| Formula | Symmetry | System | Functional | Remark | Result |
|---|---|---|---|---|---|
| cubic Ba<sub>4</sub>O<sub>3</sub>S | P-43m, #215 | - | HSE06 | - | volume 29.2 Å³/atom |
| tetragonal H<sub>4</sub>PtSr<sub>2</sub> | I4/mmm, #139 | point defect v<sub>H</sub><sup>×</sup> (1-fold site), 35-atom supercell, elemental reference states | HSE06 | doubtful: it includes the strain energy of another functional's geometry | formation energy 1.67 eV |